Computed values

| crystal | space group | case | method | remark | result |
|---|---|---|---|---|---|
| Cu2ZnSnSe4 | I-42m | Co substituting for Cu, 1 in 8 | r²SCAN+rVV10 | doubtful: the moment doesn't fit the electron count, so bands are partly filled on this k-mesh | total magnetic moment per cell 2.445 μB; highest spin moment of any atom 2.236 μB |
| CaWO4 | I41/a | Sc substituting for W, 1 in 8 | GGA-PBEsol | - | total magnetic moment per cell 3 μB; highest spin moment of any atom 0.519 μB |
| Ca3SiO | Imma | Ta substituting for Ca (10-fold site), 1 in 18 | r²SCAN | - | total magnetic moment per cell 2.937 μB |
| VBiO4 | C2 | bismuth-site lead, 1 of 4 replaced | r²SCAN+rVV10 | doubtful: it relaxed to a cell whose proportions differ from the given one's by over 8% | total magnetic moment per cell 0.979 μB; highest spin moment of any atom 0.156 μB |
| SnCu4Mn | Cm | neutral oxygen interstitial, 36 atoms per supercell | HSE06 | - | total magnetic moment per cell 0.266 μB; highest spin moment of any atom 4.477 μB |
| wurtzite-derived ZnSiN2 | - | silicon-site gold, 1 of 8 replaced | GGA-PBEsol | - | total magnetic moment per cell 3 μB; highest spin moment of any atom 0.647 μB |
| Mg2RuH6 | Fm-3m | neutral Ru vacancy, 72-atom cell | GGA-PBEsol | - | total magnetic moment per cell 2 μB; highest spin moment of any atom 0.206 μB |
| α-cristobalite SiO2 | P41212 | C substituting for O, 12.5% C | GGA-PBEsol | - | total magnetic moment per cell 2 μB; highest spin moment of any atom 1.002 μB |
| TiGe3O8 | Pmmm | Sb substituting for Ge (site 2 of 3), 1 in 9 | r²SCAN | doubtful | total magnetic moment per cell 0.000 μB; highest spin moment of any atom 0.000 μB |
| trirutile VTa2O6 | - | oxygen-site carbon (site 1 of 2), 1 of 24 replaced | r²SCAN+rVV10 | not the ground state | total magnetic moment per cell 10 μB; highest spin moment of any atom 2.085 μB |
| σ-Ni2P2O7 | - | neutral nickel vacancy defect, 44 atoms per supercell | BEEF-vdW | not the ground state | total magnetic moment per cell 14.05 μB; highest spin moment of any atom 1.734 μB |
| YSc2AlN4 | C2/m | neutral Sc vacancy, 32-atom cell | GGA-PBEsol | doubtful: the moment doesn't fit the electron count, so bands are partly filled on this k-mesh | total magnetic moment per cell 1.384 μB; highest spin moment of any atom 0.253 μB |
| CdO | Pmmn | neutral Cd vacancy (site 1 of 2), 24-atom cell | r²SCAN | - | total magnetic moment per cell 2 μB; highest spin moment of any atom 0.666 μB |
| chalcopyrite GaAgS2 | - | silver-site selenium, 1 of 8 replaced | r²SCAN | - | total magnetic moment per cell 0.998 μB; highest spin moment of any atom 0.413 μB |
| orthorhombic FeSi2 | - | silicon-site cobalt (site 1 of 2), 1 of 16 replaced | optB88-vdW | - | total magnetic moment per cell 2.999 μB; highest spin moment of any atom 1.292 μB |
| chalcopyrite InAgS2 | I-42d | silver-site vanadium, V doping level: 25% | TASK | doubtful: the moment doesn't fit the electron count, so bands are partly filled on this k-mesh | total magnetic moment per cell 3.814 μB; highest spin moment of any atom 2.751 μB |